DFT (r2SCAN) run on Co1 Fe1 Ni3 Pt2 (No. 10) (remark: doubtful: it includes the strain energy of another functional's geometry) finished: energy relative to the composition-weighted average of Co2Pt2Ni3 and Fe2Pt2Ni3 in their R-3m forms = -18.64 meV atom⁻¹